First-principles data

Formula  Space group  Method  Remark  Result
rhombohedral V3Mo3Sb2  R32  HSE06  -  theoretical E_gap 0.00 eV
rhombohedral CsBrF2  R-3m  PBEsol  -  formation energy -1.85 eV atom⁻¹
Nb2TiMo  Fm-3m  optB88-vdW  -  electronic density of states near the Fermi level (within about 0.2 eV) 1.484 states/eV per atom; average Fermi velocity 4.388 10⁵ m/s
triclinic KSnS3  P-1  PBEsol  -  mean electronic dielectric constant ε_∞ 5.489; polarization-averaged long-wavelength refractive index 2.343
tetragonal Sc2GaAlN4  P4/mmm  PBEsol  without LO-TO splitting  maximum zone-center phonon frequency (no LO-TO splitting) 725 cm^-1
tetragonal ordered CdS0.75Se0.25  I4/mmm  PET-MAD-S 1.6 (machine-learned potential)  without LO-TO splitting  maximum zone-center phonon frequency (no LO-TO splitting) 258 cm^-1
triclinic CuNb2S5O  P1  HSE12s  -  electronic density of states near the Fermi level (within about 0.2 eV) 0.196 states/eV per atom
Ru2TiMoSi4  Pm  PBEsol  -  lowest optical phonon frequency at Γ (imaginary shown as negative) 124.5 cm^-1